Crystal, Space group, Case, Functional, Remark, Result
trigonal intermetallic Ru₄IrNi₂, No. 156, "Pt at the Ru position (site 5 of 8), x_Pt = 4.17%", r2SCAN meta-GGA, -, N(E) within ~0.4 eV of EF 1.097 states/eV per atom
monoclinic NbS₃Se₂TeW₂, No. 8, -, rVV10, -, N(E) within ~0.4 eV of EF 0.349 states/eV per atom; energy relative to the composition-weighted average of NbW₂S₃Te₃ and NbW₂S₃Se₃ in their Cm forms 2.711 meV per atom
monoclinic Mo₄W₂Si₃ (molybdenum tungsten silicide), No. 5, -, HSE06 hybrid DFT, -, N(E) within ~0.4 eV of EF 0.331 states/eV per atom
tetragonal intermetallic CaNbPd₆, No. 123, -, HSE06 hybrid DFT, doubtful, N(E) within ~0.4 eV of EF 0.226 states/eV per atom
cubic intermetallic VCr₄Al, No. 216, -, HSE12s, -, N(E) within ~0.4 eV of EF 0.372 states/eV per atom
orthorhombic intermetallic TiNi₄Cu₃, No. 69, "Ta at the Ti position, 1 of 4 replaced", r²SCAN+SOC, -, N(E) within ~0.4 eV of EF 0.600 states/eV per atom
trigonal ScHf₂B₆ (scandium hafnium boride), No. 162, "neutral B monovacancy, supercell of 27 atoms", rMS-RPBEl, doubtful, N(E) within ~0.4 eV of EF 0.262 states/eV per atom
tetragonal intermetallic YScCu, No. 129, "neutral Y-on-Sc antisite defect, supercell of 24 atoms", BLYP, -, N(E) within ~0.4 eV of EF 1.130 states/eV per atom
Sr2IrPt3Ga4, P-4m2, "neutral Ga vacancy (site 3 of 3), 30-atom cell", r2SCAN meta-GGA, -, N(E) within ~0.4 eV of EF 0.368 states/eV per atom
tetragonal intermetallic Rh₂PdZn₉, No. 123, "neutral Zn monovacancy (site 4 of 4), supercell of 48 atoms", HSE06 hybrid DFT, -, N(E) within ~0.4 eV of EF 0.325 states/eV per atom
monoclinic intermetallic Mg₃Ag₂Ga₉, No. 12, -, PBEsol+D3(BJ), -, N(E) within ~0.4 eV of EF 0.293 states/eV per atom
orthorhombic intermetallic RhPtPdSn, No. 47, "neutral Pt monovacancy, supercell of 32 atoms", DFT (PBEsol), -, N(E) within ~0.4 eV of EF 0.785 states/eV per atom
hexagonal intermetallic CoIn, No. 191, "Zn at the In position (site 2 of 2), 1 of 18 replaced", r2SCAN meta-GGA, -, N(E) within ~0.4 eV of EF 0.533 states/eV per atom; near-EF spin polarization -46.31 %; highest spin moment of any atom 1.717 Bohr magnetons
Fe5Co6Ge, Immm, -, r2SCAN meta-GGA, -, N(E) within ~0.4 eV of EF 0.359 states/eV per atom; near-EF spin polarization -23.73 %; highest spin moment of any atom 3.152 Bohr magnetons
rhombohedral HfTi₃VN₅ (hafnium titanium vanadium nitride), No. 160, -, r2SCAN meta-GGA, "doubtful: a missing or small moment may come from starting with too little spin, or none", N(E) within ~0.4 eV of EF 0.476 states/eV per atom
rhombohedral intermetallic Nb₃Ru₄Ga, No. 166, -, DFT (PBEsol), -, N(E) within ~0.4 eV of EF 0.882 states/eV per atom; GH 44.25 GPa; aggregate Young's modulus Y (VRH) 125.5 GPa; stiffness matrix element C11 365.6 GPa; stiffness matrix element C12 208.3 GPa; stiffness matrix element C13 190.3 GPa